{"formula": "substrate-free HfO2 film 5 cation layers thick, cut parallel to the (101) plane of the tetragonal P42/nmc crystal", "case": "Miller indices referred to a 3.6 × 3.6 × 5.2 Å cell, 6 H2O adsorbed per 45 Å² surface cell on each side", "xc": "LDA on r2SCAN+rVV10 geometries", "remark": "the same calculation in r2SCAN+rVV10 missed its lab check", "surface formation energy (mean of both faces, relative to the crystal and free H2O at 0 K) [J/m²]": -1.47, "energy of adsorption on the initially bare film, per H2O (negative when energetically favoured) [eV]": -1.372}